Simulation summary

Calculations on a complex of beryllium replacing gallium and a vacancy on the nitrogen sublattice (Be_Ga–V_N) in wurtzite gallium nitride (No. 186) (q = 0, C3v) with HSE06 at r²SCAN's lattice yield an average distance between the defect Be atom and 3 neighboring N atoms of 1.713 angstrom.